Simulation summary

Q: What does PBEsol on HSE06 geometries give for a complex of an interstitial copper atom and a silicon substitutional on hafnium in monoclinic HfO2 (charge +2, spin 1/2, about C1 symmetry, nucleus: Hf with 7 O at 2.08 to 2.21 Å and 1 Cu at 2.74 Å, 2.74 Å from the atom with the most spin) (remark: hardly checked against measurements for such a metal; the isotropic part lacks core polarization)?
A: The isotropic ¹⁷⁷Hf hyperfine coupling a is -4.21 MHz and the axial ¹⁷⁷Hf hyperfine coupling b (A∥ = a + 2b) is -0.16 MHz.